First-principles data

r2SCAN+rVV10 predicts that K$_2$Sb$_2$TeSe$_3$ [P1] has an atomic volume of 34.0 Å³ per atom. r2SCAN meta-GGA predicts that Zr3TiCu2 [P4/mmm] has an atomic volume of 18.3 Å³ per atom.